At the PET-OMat-S (machine-learned potential) level, CoNi3B4 [Pm] shows a bulk modulus of 267 GPa.
At the HSE level, RbKCuAuCl2Br4 [I-4m2] shows an energy of mixing from Rb2CuAuCl2Br4 and K2CuAuCl2Br4 in the I4/mmm structure of 0.316 meV/atom.
At the r²SCAN level, Mg4HgPbSe4Te2 [Cm] shows a density of 4.856 g/cm³, a mean distance to the nearest neighbour of 2.646 Å, a lattice constant a of 7.600 Å, a lattice constant b of 13.80 Å, a lattice constant c of 7.018 Å and a β of the conventional cell of 90.96 °.
At the HISS level, HfZr3NbN5 [Cm] shows a density of states within about 0.4 eV of the Fermi level of 0.261 states/eV per atom.
At the LDA level, the neutral point defect V(O) (site 1 of 3) in YCrO4F [C2/m] (28-atom simulation cell, with respect to the elemental phases) (remark: doubtful: it includes the strain energy of another functional's geometry) shows a defect formation energy of 4.1 eV.
At the PBEsol+SOC level, NpPd2Si2 [I4/mmm] (remark: not the ground state) shows a density of states within about 0.2 eV of the Fermi level of 1.532 states/eV per atom, a largest spin moment on one atom of 3.111 μB and a largest orbital moment on one atom, in size of 3.478 μB.
According to HISS+SOC, a (11-20)-oriented LiLuTe2 surface [R-3m] (14.7 Å thick film) has an electron affinity of 3.4 eV.
At the HISS level, the neutral point defect V(Mg) in MgRh2Si [Fm-3m] (periodic cell with 32 atoms) shows a density of states within about 0.4 eV of the Fermi level of 0.135 states/eV per atom.
At the r²SCAN+SOC level, the (110) surface of Cu3AsTe4 [Pmn21] (10.9 Å film) shows a computed band gap of 0.0 eV.
At the r²SCAN+SOC level, the (111) surface of Hf6Zr2N [Fm-3m] (15.4 Å film) shows a computed band gap of 0.0 eV.
At the MACE-MPA-0 (machine-learned potential) level, CoPdNi2 [P3m1] (remark: without LO-TO splitting) shows a top optical phonon of 267 cm⁻¹.
At the rVV10 level, substitutional vanadium on the Ti site in 1T-TiS2 [P-3m1] (1/9 substitution) shows a substitution energy of 1.6 eV.
At the HSE06+D3(BJ) level, a two-dimensional crystal of OsO2Cl2 [I4/mmm] (3-layer stack) (remark: doubtful: the run may have ended in a false, metastable or unconverged electronic or spin state) shows a net moment of 0.2 μB per atom.
At the r²SCAN+rVV10 level, the point defect Nb(Pt) in L12 PtNi3 (1/8 substitution) shows a substitution energy of 0.1 eV.
At the PBEsol+DMFT level, the point defect Ru(Fe) in full-Heusler Co2FeAl (1/8 substitution) shows a largest lasting moment of a d shell in the paramagnet of 2.573 μB and a largest instantaneous moment of a d shell of 2.785 μB.
At the AM05 level, Ga substituting for Si in TiSiC2 [P63mc] (1 in 8) (remark: doubtful: it includes the strain energy of another functional's geometry) shows a substitution energy of 2.1 eV.